crystal, case, functional, remark, result
B in place of one Ti atom 1.0 Å below the Si-terminated C54-TiSi2(111) surface, "axes a < b < c, B relaxes off the site", rev-vdW-DF2, this method missed its lab check on pure metals; the clean surface is partly reconstructed; a host atom moved far off its site, substitution energy E_sub with BH3 gas minus 3/2 H2 as the B reservoir and solid Ti as the Ti reservoir 1.92 eV
"S_Si in CoSi2(111) (Si termination, depth 1.5 Å)", -, RPBE on rescaled rev-vdW-DF2 geometries, the same calculation in rev-vdW-DF2 missed its lab check on pure metals; the thin clean slab is slightly more stable with its upper planes slid, "E_sub (S from H2S(g) − H2(g), Si to Si(s)) 1.34 eV; energy change on moving the impurity to this site from an equivalent site 6.1 Å below the surface -0.07 eV"
substitutional S at the Al site 4.2 Å below the Al/Ni-terminated NiAl(110) surface, -, BEEF-vdW on rescaled rev-vdW-DF2 geometries, the same calculation in rev-vdW-DF2 missed its lab check on pure metals, "E_sub (S from H2S(g) − H2(g), Al to Al(s)) 2.57 eV"
H in place of one Si atom 0.5 Å below the Si-terminated tetragonal WSi2(112) surface, "H sits at the side of the vacancy, whose formation is included", BEEF-vdW on rescaled rev-vdW-DF2 geometries, "the same calculation in rev-vdW-DF2 missed its lab check on pure metals; a whole plane shifted sideways, so it may depend on the slab's size", "substitution energy (H taken from gaseous ½ H2, Si returned to solid Si) 0.79 eV; energy change on moving the impurity to this site from an equivalent site 4.4 Å below the surface -1.66 eV"
In in place of one Ru atom 0.8 Å below the stepped Ru(10-15) surface, -, r2SCAN+rVV10 on rescaled rev-vdW-DF2 geometries, the same calculation in rev-vdW-DF2 missed its lab check on pure metals, substitution energy E_sub with InH3 gas minus 3/2 H2 as the In reservoir and solid Ru as the Ru reservoir -3.34 eV; energy change on moving the impurity to this site from an equivalent site 3.9 Å below the surface -2.08 eV
Ge substituting for one Mo atom at a depth of 1.1 Å in Si-terminated tetragonal MoSi2(112), Ge relaxes off the site, RPBE on rescaled rev-vdW-DF2 geometries, "the same calculation in rev-vdW-DF2 missed its lab check on pure metals; metastable, as the impurity lies lower away from the site", E_f(Ge_Mo) with respect to solid Ge and Mo 2.69 eV; energy change on moving the impurity to this site from an equivalent site 5.0 Å below the surface -1.74 eV
B substituting for one Mo atom at a depth of 2.1 Å in Mo(110), -, BEEF-vdW on rescaled rev-vdW-DF2 geometries, the same calculation in rev-vdW-DF2 missed its lab check on pure metals, substitution energy E_sub with BH3 gas minus 3/2 H2 as the B reservoir and solid Mo as the Mo reservoir 0.88 eV; energy change on moving the impurity to this site from an equivalent site 4.4 Å below the surface -0.15 eV
Sb in place of one Si atom in the top plane of the Si-terminated TaSi2(10-12) surface, -, BEEF-vdW on rescaled rev-vdW-DF2 geometries, the same calculation in rev-vdW-DF2 missed its lab check on pure metals, substitution energy E_sub with SbH3 gas minus 3/2 H2 as the Sb reservoir and solid Si as the Si reservoir -1.85 eV; energy change on moving the impurity to this site from an equivalent site 4.2 Å below the surface -2.31 eV
Co/Si-terminated CoSi(100) with one Si atom 3.0 Å below the surface replaced by Hf, -, RPBE on rescaled rev-vdW-DF2 geometries, the same calculation in rev-vdW-DF2 missed its lab check on pure metals; the clean slab may be magnetic, E_f(Hf_Si) with respect to solid Hf and Si 0.96 eV
Ga in place of one Ir atom 3.8 Å below the Ir(100) surface, -, BEEF-vdW on rescaled rev-vdW-DF2 geometries, "the same calculation in rev-vdW-DF2 missed its lab check on pure metals; the real surface reconstructs, unlike this one", substitution energy E_sub with GaH3 gas minus 3/2 H2 as the Ga reservoir and solid Ir as the Ir reservoir -1.61 eV
Ni/Si-terminated NiSi(010) with one Si atom 3.3 Å below the surface replaced by Cl, axes b < a < c, rev-vdW-DF2, this method missed its lab check on pure metals, "substitutional formation energy E_f (μ_Cl from gaseous HCl minus 1/2 H2, μ_Si from bulk solid Si) 2.96 eV; energy change on moving the impurity to this site from an equivalent site 5.0 Å below the surface -0.01 eV"
"In_Si in NbSi2(10-12) (Si termination, depth 0.4 Å)", -, BEEF-vdW on rescaled rev-vdW-DF2 geometries, the same calculation in rev-vdW-DF2 missed its lab check on pure metals, substitution energy E_sub with InH3 gas minus 3/2 H2 as the In reservoir and solid Si as the Si reservoir -1.77 eV; energy change on moving the impurity to this site from an equivalent site 4.1 Å below the surface -1.83 eV
stepped Rh(211) with one top-plane Rh atom replaced by In, -, BEEF-vdW on rescaled rev-vdW-DF2 geometries, the same calculation in rev-vdW-DF2 missed its lab check on pure metals, substitution energy E_sub with InH3 gas minus 3/2 H2 as the In reservoir and solid Rh as the Rh reservoir -3.90 eV; energy change on moving the impurity to this site from an equivalent site 4.5 Å below the surface -1.73 eV
Ta in place of one Co atom 2.1 Å below the Al/Co-terminated CoAl(110) surface, -, rev-vdW-DF2, this method missed its lab check on pure metals, "E_sub (Ta from Ta(s), Co to FM Co(s)) 1.35 eV"
Mo in place of one Cu atom in the top plane of the Cu(110) surface, -, r2SCAN+rVV10 on rescaled rev-vdW-DF2 geometries, "the same calculation in rev-vdW-DF2 missed its lab check on pure metals; magnetic, but relaxed without spin", E_f(Mo_Cu) with respect to solid Mo and Cu 2.78 eV; energy change on moving the impurity to this site from an equivalent site 3.7 Å below the surface 0.89 eV
C substituting for one Ni atom 5.2 Å beneath the (100) surface of ferromagnetic Ni, C relaxes off the site, rev-vdW-DF2, this method missed its lab check on pure metals, "substitutional formation energy (C from CH4(g) − 2 H2(g), Ni to ferromagnetic solid Ni) 3.03 eV"
"Ge_Sc in ScSi(010) (Sc termination, depth 2.6 Å)", axes c < a < b, r2SCAN+rVV10 on rescaled rev-vdW-DF2 geometries, "the same calculation in rev-vdW-DF2 missed its lab check on pure metals; run without spin, though it may be magnetic", E_f(Ge_Sc) with respect to solid Ge and Sc 3.34 eV
Mo in place of one Co atom in the top plane of the ferromagnetic Co(0001) surface, -, RPBE on rescaled rev-vdW-DF2 geometries, the same calculation in rev-vdW-DF2 missed its lab check on pure metals, "E_sub (Mo from Mo(s), Co to FM Co(s)) 0.89 eV; energy change on moving the impurity to this site from an equivalent site 4.0 Å below the surface 0.19 eV"
"O_Si in ZrSi2(021) (Si termination, depth 0.4 Å)", "axes c < a < b, O relaxes off the site", BEEF-vdW on rescaled rev-vdW-DF2 geometries, the same calculation in rev-vdW-DF2 missed its lab check on pure metals, "E_sub (O from H2O(g) − H2(g), Si to Si(s)) -0.82 eV; energy change on moving the impurity to this site from an equivalent site 5.3 Å below the surface -2.78 eV"
B in place of one Si atom in the top plane of the Ru/Si-terminated CsCl-type RuSi(110) surface, -, r2SCAN+rVV10 on rescaled rev-vdW-DF2 geometries, the same calculation in rev-vdW-DF2 missed its lab check on pure metals, substitution energy E_sub with BH3 gas minus 3/2 H2 as the B reservoir and solid Si as the Si reservoir 1.26 eV; energy change on moving the impurity to this site from an equivalent site 4.2 Å below the surface 0.52 eV
"Al_Si in PtSi(011) (Si termination, depth 5.1 Å)", axes b < a < c, r2SCAN+rVV10 on rescaled rev-vdW-DF2 geometries, the same calculation in rev-vdW-DF2 missed its lab check on pure metals, E_f(Al_Si) with respect to solid Al and Si -0.89 eV